Calculations on the reaction O-[C3H9Si]* + Ru(EtCp)2 → O-Ru(EtCp)* + [C3H9Si]EtCp (Ru(EtCp)2 = bis(ethylcyclopentadienyl)ruthenium) at a full inhibitor layer of (dimethylamino)trimethylsilane (bound by SiMe3(NMe2) + H* → SiC3H9* + C2H7N; 2.8 per nm²) on amorphous SiO₂ surface bearing 4.1 OH groups per nm² (in-plane cell area 1.45 nm², pressure of the gas 10 Pa) with transition-state theory on rev-vdW-DF2//r2SCAN+rVV10 (remark: not checked against measurements; from a constrained structure, not a true saddle; one patch of a glass that a learned potential made; the slab has a lower form; with estimated vibrations) yield a lg(k/s⁻¹) for the reaction starting from the adsorbed state, 250 °C of -36.0.
With transition-state theory on optB88-vdW//r2SCAN+rVV10, we obtain for the reaction Mo(CO)6 → MoC6O6(NH2)* (in which the surface's Si-N bond parts, with what it took from the surface in brackets) at a full inhibitor layer of 1,2,4-triazole (bound by triazole + NH2* → C2H2N3* + NH3; 3.4 per nm²), less one molecule per cell, on amorphous Si3N4 with 4.3 NH2 and 4.3 NH per nm² (1.16 nm² cell, gas at 10 Pa) (remark: not checked against measurements; its edge-sharing tetrahedra may be unusually reactive; one patch of a glass that a learned potential made; the slab has a lower form; with estimated vibrations) a lg(k/s⁻¹) for the reaction starting from the adsorbed state, 250 °C of -8.1.
With transition-state theory on optB88-vdW//r2SCAN+rVV10, we obtain for the reaction HfCl4 → HfCl3* + Cl* on hydroxylated m-ZrO₂(1̄11) with 4.5 bridging OH/nm² (in-plane cell area 1.33 nm², pressure of the gas 10 Pa) (remark: r2SCAN+rVV10 missed its lab check on sticking probabilities; an unconfirmed saddle; includes a rearrangement of the surface; the saddle may be that of another motion; with estimated vibrations) a lg(k/s⁻¹) for the reaction starting from the adsorbed state, 250 °C of 0.3.
Calculations on the reaction O-[C4H12NSi]* + Mo(NMe2)4 → O-Mo(NMe2)3* + [C4H12NSi]NMe2 (Mo(NMe2)4 = tetrakis(dimethylamido)molybdenum) at a full inhibitor layer of bis(dimethylamino)dimethylsilane (bound by SiMe2(NMe2)2 + H* → SiC4H12N* + C2H7N; 1.8 per nm²), less one molecule per cell, on amorphous Al2O3 with 7.2 OH per nm² (1.11 nm² cell, gas at 10 Pa) with transition-state theory on rev-vdW-DF2//r2SCAN+rVV10 (remark: not checked against measurements; from a constrained structure, not a true saddle; its electronic state is in doubt; one patch of a glass that a learned potential made; the slab has a lower form; the true top may be higher; with estimated vibrations) yield a lg(k/s⁻¹) for the reaction starting from the adsorbed state, 250 °C of -11.7.
With transition-state theory on optB88-vdW//r2SCAN+rVV10, we obtain for the reaction SiMe2(nBu)(NMe2) → SiMe2(nBu)* + NMe2* (SiMe2(nBu)(NMe2) = butyl(dimethylamino)dimethylsilane) on amorphous HfO₂ surface bearing 6.7 OH groups per nm² (in-plane cell area 1.19 nm², pressure of the gas 10 Pa) (remark: r2SCAN+rVV10 missed its lab check on sticking probabilities; a lower path may exist; crowded by its periodic images; one patch of a glass that a learned potential made; with estimated vibrations) a lg(k/s⁻¹) for the reaction starting from the adsorbed state, 250 °C of -4.9.
Calculations on the reaction [C5H4N]* + HfCl4 → Cl* + [C5H4N]HfCl3* at a full inhibitor layer of pyridine (bound by pyridine → C5H4N* + H*; 3.8 per nm²), less one molecule per cell, on bare C54 TiSi₂(001) surface (in-plane cell area 1.57 nm², pressure of the gas 10 Pa) with transition-state theory on rev-vdW-DF2//r2SCAN+rVV10 (remark: not checked against measurements; from a constrained structure, not a true saddle; the slab has a lower form; the top may be a constrained point on the way into the layer; with estimated vibrations) yield a lg(k/s⁻¹) for the reaction starting from the adsorbed state, 250 °C of 3.9.
Calculations on the reaction RuCpEt(CO)2 → Ru(C5H5)Et(CO)* + CO* (RuCpEt(CO)2 = dicarbonyl(cyclopentadienyl)(ethyl)ruthenium) on clean W(110) (in-plane cell area 1.13 nm², pressure of the gas 10 Pa) with transition-state theory on rev-vdW-DF2//r2SCAN+rVV10 (remark: this method missed its lab check on sticking probabilities; a higher saddle may lie on the way; an unconfirmed saddle; with estimated vibrations) yield a lg(k/s⁻¹) for the reaction starting from the adsorbed state, 250 °C of 12.3.
Calculations on the reaction [C4H7O]* + Ru(EtCp)2 → EtCp* + [C4H7O]Ru(EtCp)* (Ru(EtCp)2 = bis(ethylcyclopentadienyl)ruthenium) at a full inhibitor layer of butanal (bound by butanal → C4H7O* + ½ H2; 5.6 per nm²) on TiN (100), bare (in-plane cell area 1.78 nm², pressure of the gas 10 Pa) with transition-state theory on optB88-vdW//r2SCAN+rVV10 (remark: not checked against measurements; a structure isn't fully relaxed; from a constrained structure, not a true saddle; with estimated vibrations) yield a lg(k/s⁻¹) for the reaction starting from the adsorbed state, 250 °C of -60.9.
Calculations on the reaction [C4H9S]* + Mo(MeCp)(CO)2(NO) → [C4H9S]Mo(MeCp)(CO)(NO)* + CO (Mo(MeCp)(CO)2(NO) = dicarbonyl(methylcyclopentadienyl)(nitrosyl)molybdenum) at a full inhibitor layer of butanethiol (bound by BuSH → C4H9S* + ½ H2; 5.9 per nm²), less one molecule per cell, on clean Mo(110) (in-plane cell area 1.54 nm², pressure of the gas 10 Pa) with transition-state theory on optB88-vdW//r2SCAN+rVV10 (remark: not checked against measurements; from a constrained structure, not a true saddle; the top may be a constrained point on the way into the layer; with estimated vibrations) yield a lg(k/s⁻¹) for the reaction starting from the adsorbed state, 250 °C of -8.6.
With transition-state theory on rev-vdW-DF2//r2SCAN+rVV10, we obtain for the reaction AlMe3 → AlMe2* + Me* (AlMe3 = trimethylaluminium) at a full inhibitor layer of butanethiol (bound by BuSH → C4H9S* + ½ H2; 5.7 per nm²), less one molecule per cell, on clean Ru(0001) (in-plane cell area 1.57 nm², pressure of the gas 10 Pa) (remark: not checked against measurements; from a constrained structure, not a true saddle; the top may be a constrained point on the way into the layer; with estimated vibrations) a lg(k/s⁻¹) for the reaction starting from the adsorbed state, 250 °C of 10.5.
Calculations on the reaction Hf(OiPr)4 → Hf(OiPr)3* + OiPr* (Hf(OiPr)4 = tetraisopropoxohafnium) on amorphous TiO₂ surface bearing 4.1 OH groups per nm² (in-plane cell area 1.46 nm², pressure of the gas 10 Pa) with transition-state theory on rev-vdW-DF2//r2SCAN+rVV10 (remark: this method missed its lab check on sticking probabilities; a lower path may exist; one patch of a glass that a learned potential made) yield a lg(k/s⁻¹) for the reaction starting from the adsorbed state, 250 °C of 7.3.
Calculations on the reaction AcOH → OAc* + H* (by O-H scission; AcOH = acetic acid) on amorphous Ta2O5 with 4.7 OH per nm² (1.27 nm² cell, gas at 10 Pa) with transition-state theory on optB88-vdW//r2SCAN+rVV10 (remark: r2SCAN+rVV10 missed its lab check on sticking probabilities; one patch of a glass that a learned potential made; the slab has a lower form; with estimated vibrations) yield a lg(k/s⁻¹) for the reaction starting from the adsorbed state, 250 °C of 9.1.
Calculations on the reaction Hf(NMe2)4 → Hf(NMe2)3* + NMe2* (Hf(NMe2)4 = tetrakis(dimethylamido)hafnium) at a full inhibitor layer of 1-octanethiol (bound by OctSH → C8H17S* + ½ H2; 6.1 per nm²), less one molecule per cell, on clean Cu(111) (in-plane cell area 1.48 nm², pressure of the gas 10 Pa) with transition-state theory on rev-vdW-DF2//r2SCAN+rVV10 (remark: not checked against measurements; a surface atom is drawn up, over an unknown barrier; from a constrained structure, not a true saddle; the inhibitors move aside, over an unknown barrier; with estimated vibrations) yield a lg(k/s⁻¹) for the reaction starting from the adsorbed state, 250 °C of -60.0.